First-principles data

GeHfNi (Pnma) was studied in r2SCAN, where its K0 equals 172 GPa.